Q: What does r2SCAN meta-GGA give for interstitial C at an asymmetric Σ33 GB in bcc Mo, 33.6° (-2 -13 5)/(-3 -3 2) (MLIP stability rank 64/76 (rank 1 most stable), solute coverage 0.72 atoms/nm²) (remark: not checked against measurements)?
A: The segregation energy relative to the most stable bulk Mo site (negative = bound) is -0.20 eV.